First-principles data

r²SCAN run on alpha-quartz silica, (S_O + B_Si) complex, charge -1, atom: B with 3 O at 1.44 Å and 1 S at 2.02 Å, part of the defect finished: net Bader charge on B in the ground state = 2.30 e
r²SCAN run on h-boron nitride (P63/mmc, #194), v_B center, at the measured lattice, charge -3, atom: B with 4 N at 1.50 to 1.66 Å, 2.9 Å from the defect finished: net Bader charge on B in the ground state = 2.24 e, Bader charge difference Δq of B (defective minus pristine crystal) = 0.02 e